- trigonal ZnCdMgO3 (#156), V_Zn⁰, cell size N_atoms = 24: AM05 net spin magnetic moment per cell 2 μ_B, largest on-site spin moment 0.420 μ_B
- monoclinic ordered WSe1.5S0.5 (#8): PET-OMat-S+D3(BJ) (machine-learned potential) highest zone-center phonon frequency of the computed cell 394.5 cm-1, energy of mixing ΔE_mix (reference states: WS2 and WSe2, both in space group R3m) -0.019 meV/atom
- trigonal GaAl5In3N9 (#157), middle pair: GGA-PBE unit-cell parameter a 5.679 Å, lattice parameter c 16.09 Å, minimum distance between the two gallium atoms 4.971 Å
- rhombohedral HfCaAs2 (#166), Sc_Hf, in-plane biaxial strain of -0.5%, (0001) orientation (pseudocubic {111}), 1-in-7 substitution: GGA-PBE (remark: doubtful: it includes the strain energy of another functional's geometry) substitution energy -0.22 eV
- MnO2, (100)-oriented slab, roughly 9 Å in thickness, outermost O sites occupied by Se: r²SCAN net magnetic moment μ 1.04 Bohr magnetons per atom
- tetragonal Sn4PbSe5 (1 1 0) (#139), 12.0 Å thick film: r2SCAN+rVV10 VBM depth below vacuum 4.12 eV
- In3Ga2PAs4 (R3m): GGA-PBE unit-cell parameter a 4.224 Å, lattice parameter c 51.76 Å, density 5.074 g/cm³, mean nearest-neighbour distance 2.542 Å, closest atom–atom distance 2.486 Å
- tetragonal Hg2SnCdTe4 (#123): GGA-PBEsol density of electronic states g(E) within roughly 0.4 eV on either side of the Fermi level 0.381 states/eV per atom